First-principles data

| Compound | Symmetry | Case | Functional | Remark | Result |
|---|---|---|---|---|---|
| SnPd2Y | No. 194 | neutral palladium interstitial, 32 atoms per supercell | optB88-vdW | - | density of states within about 0.4 eV of the Fermi energy 0.519 states/eV per atom |
| Ag2Au9Pd | No. 123 | neutral gold-site vacancy (site 3 of 4), 24 atoms per supercell | PBEsol | - | density of states within about 0.4 eV of the Fermi energy 0.298 states/eV per atom |
| TaB | Cmcm | Nb substituting for Ta, 1 in 14 | HSE06 | - | density of states within about 0.4 eV of the Fermi energy 0.177 states/eV per atom |
| CuMg7O8 | No. 123 | neutral magnesium-site vacancy (site 1 of 4), 32 atoms per supercell | LAK | doubtful: a missing or small moment may come from starting with too little spin, or none | density of states within about 0.4 eV of the Fermi energy 0.032 states/eV per atom |
| Cu2USi2 | No. 129 | neutral copper-site vacancy (4-fold site), 30 atoms per supercell | PBEsol | - | density of states within about 0.4 eV of the Fermi energy 1.398 states/eV per atom; near-EF spin polarization 69.18 %; total spin magnetic moment of the cell 12.38 μ_B; largest local magnetic moment (spin contribution) 1.866 μ_B |
| WPd2 | Immm | neutral Pd vacancy, 27-atom cell | r2SCAN+rVV10 | - | density of states within about 0.4 eV of the Fermi energy 0.553 states/eV per atom |
| Hf3Te2 | No. 139 | boron substituting for tellurium, 25% B doping | optPBE-vdW | - | density of states within about 0.4 eV of the Fermi energy 0.584 states/eV per atom |
| CoRuMgSi | No. 216 | neutral silicon on the magnesium site, 32 atoms per supercell | HSE06 | - | density of states within about 0.4 eV of the Fermi energy 0.197 states/eV per atom |
| Mo2W5Nb | No. 139 | - | PBEsol | - | density of states within about 0.4 eV of the Fermi energy 0.458 states/eV per atom |
| Pt3CaB | No. 6 | neutral boron interstitial, 30 atoms per supercell | HSE06 | - | density of states within about 0.4 eV of the Fermi energy 0.204 states/eV per atom |
| Nb3TaC2N2 | No. 187 | neutral interstitial oxygen, 32 atoms per supercell | BEEF-vdW | - | density of states within about 0.4 eV of the Fermi energy 0.353 states/eV per atom |
| BiGd6O12 | No. 148 | neutral oxygen interstitial, 38 atoms per supercell | HSE06 | - | density of states within about 0.4 eV of the Fermi energy 0.113 states/eV per atom; near-EF spin polarization 96.32 %; total spin magnetic moment of the cell 82 μ_B; largest local magnetic moment (spin contribution) 6.918 μ_B |
| Cr4MgS8 | No. 166 | titanium substituting for chromium (site 2 of 2), 1 in every 8 substituted | HSE06 | - | density of states within about 0.4 eV of the Fermi energy 0.248 states/eV per atom; near-EF spin polarization 69.07 %; total spin magnetic moment of the cell 18.05 μ_B; largest local magnetic moment (spin contribution) 2.968 μ_B |
| Pt7Ta | No. 12 | - | r²SCAN | - | density of states within about 0.4 eV of the Fermi energy 0.732 states/eV per atom |
| WPd12 | Im-3 | Zn substituting for Pd, 1 in 24 | r²SCAN | - | density of states within about 0.4 eV of the Fermi energy 0.886 states/eV per atom |
| TiTaGe | I4/mmm | - | HSEsol | - | density of states within about 0.4 eV of the Fermi energy 0.411 states/eV per atom |